Computed values

With r²SCAN+U, we obtain for PdFeSbO6 [P-31c] (at 300 K) a 50% thermal conductivity accumulation frequency at 100 nm grain size of 109 1/cm and a 90% thermal conductivity accumulation frequency at 100 nm grain size of 279 1/cm.
Calculations on BaHfSi3O9 [P-6c2] (at 300 K) with r²SCAN yield a 50% thermal conductivity accumulation frequency at 100 nm grain size of 71 1/cm and a 90% thermal conductivity accumulation frequency at 100 nm grain size of 347 1/cm.
With r²SCAN, we obtain for BeCdS2 [Pna21] (at 600 K) a 50% thermal conductivity accumulation frequency at 100 nm grain size of 48 1/cm and a 90% thermal conductivity accumulation frequency at 100 nm grain size of 210 1/cm.
With r²SCAN+rVV10, we obtain for AsSBr [P21/c] (at 600 K) a 50% thermal conductivity accumulation frequency at 100 nm grain size of 35 1/cm and a 90% thermal conductivity accumulation frequency at 100 nm grain size of 130 1/cm.
Calculations on InTaO4 [C2/m] (at 300 K) with r²SCAN yield a 50% thermal conductivity accumulation frequency at 100 nm grain size of 79 1/cm and a 90% thermal conductivity accumulation frequency at 100 nm grain size of 305 1/cm.
Calculations on IrSi3As2 [P1] (at 600 K) with r²SCAN yield a 50% thermal conductivity accumulation frequency at 100 nm grain size of 77 1/cm and a 90% thermal conductivity accumulation frequency at 100 nm grain size of 122 1/cm.
With r²SCAN, we obtain for Ta7GdO19 [P-6c2] (at 300 K) a 50% thermal conductivity accumulation frequency at 100 nm grain size of 71 1/cm and a 90% thermal conductivity accumulation frequency at 100 nm grain size of 268 1/cm.
With r²SCAN, we obtain for high-temperature monoclinic bismuth phosphate (at 600 K) a 50% thermal conductivity accumulation frequency at 100 nm grain size of 61 1/cm and a 90% thermal conductivity accumulation frequency at 100 nm grain size of 530 1/cm.
With r²SCAN, we obtain for KGeON [Pca21] (at 600 K) a 50% thermal conductivity accumulation frequency at 100 nm grain size of 70 1/cm and a 90% thermal conductivity accumulation frequency at 100 nm grain size of 390 1/cm.
Calculations on brannerite-type cadmium metavanadate (at 300 K) with r²SCAN yield a 50% thermal conductivity accumulation frequency at 100 nm grain size of 118 1/cm and a 90% thermal conductivity accumulation frequency at 100 nm grain size of 552 1/cm.
With r²SCAN, we obtain for AgCu2TaS4 [P-42m] (at 600 K) a 50% thermal conductivity accumulation frequency at 100 nm grain size of 30 1/cm and a 90% thermal conductivity accumulation frequency at 100 nm grain size of 73 1/cm.
Calculations on Ba2GeTe2S2 [P21/m] (at 600 K) with r²SCAN+rVV10 yield a 50% thermal conductivity accumulation frequency at 100 nm grain size of 32 1/cm and a 90% thermal conductivity accumulation frequency at 100 nm grain size of 79 1/cm.
With r²SCAN, we obtain for La3AlCrS7 [P21] (at 300 K) a 50% thermal conductivity accumulation frequency at 100 nm grain size of 33 1/cm and a 90% thermal conductivity accumulation frequency at 100 nm grain size of 103 1/cm.
With r²SCAN, we obtain for PbCs [I41/acd] (at 300 K) a 50% thermal conductivity accumulation frequency at 100 nm grain size of 13 1/cm and a 90% thermal conductivity accumulation frequency at 100 nm grain size of 30 1/cm.
With r²SCAN, we obtain for MnCa5P4 [Cm] (at 300 K) a 50% thermal conductivity accumulation frequency at 100 nm grain size of 56 1/cm and a 90% thermal conductivity accumulation frequency at 100 nm grain size of 204 1/cm.
Calculations on Ca2(BO3)Cl [P21/c] (at 300 K) with r²SCAN yield a 50% thermal conductivity accumulation frequency at 100 nm grain size of 79 1/cm and a 90% thermal conductivity accumulation frequency at 100 nm grain size of 196 1/cm.